First-principles data

clean iridium (111) surface, ordered monolayer of the amine C8H19N (R-NH2 → RNH2*, R = octyl), molecules packed at 3.93 per nm², 1 to a cell by rev-vdW-DF2 (remark: not checked against measurements) => work function of the uncoated surface 5.78 eV